beta-Ga2O3 (C2/m), Re on Ga's site, charge +3, spin 1/2, on the Ga site with 6 O at a mean 2.00 Å, about Cs symmetry
functional: PBEsol on HSE06 geometries
net spin on all the Ga atoms: 0.06 electrons
net spin on all the O atoms: 0.27 electrons
net spin on all the Re atoms: 0.67 electrons

wurtzite GaN (P63mc), Zn on Ga's site next to a vacancy of Ga, charge -1, spin 3/2, about C1 symmetry
functional: HSE06 hybrid DFT
net spin on all the Ga atoms: -0.04 electrons
net spin on all the N atoms: 3.03 electrons
net spin on all the Zn atoms: 0.01 electrons

3C-gallium phosphide, Ga-site Hf (HfGa), q = 0, S = 1/2, point group approx. D2
functional: DD-PBE0 on HSE06 geometries
net spin on all the Ga atoms: 0.20 electrons
net spin on all the Hf atoms: 0.52 electrons
net spin on all the P atoms: 0.27 electrons

monoclinic InGaZnO4 (IGZO) (P2/m), vacancy-N pair (VIn–NO), Ga and Zn ordered in rows, charge -1, spin 1/2, on the In site with 6 O at a mean 2.19 Å and the O site with 1 Ga and 3 In at a mean 2.15 Å, about C1 symmetry
functional: HSE06 hybrid DFT
remark: this charge is never the stable one
net spin on all the Ga atoms: 0.00 electrons
net spin on all the In atoms: 0.01 electrons
net spin on all the N atoms: 0.70 electrons
net spin on all the O atoms: 0.30 electrons
net spin on all the Zn atoms: 0.00 electrons

cubic MgO (magnesium oxide) (Fm-3m), H-Ga pair (H_i–Ga_Mg), +1 charge state, total spin 1/2, approximate point group C_4v
functional: HSE06 hybrid DFT
remark: this charge is never the stable one
net spin on all the Ga atoms: 0.20 electrons
net spin on all the H atoms: 0.26 electrons
net spin on all the Mg atoms: 0.04 electrons
net spin on all the O atoms: 0.50 electrons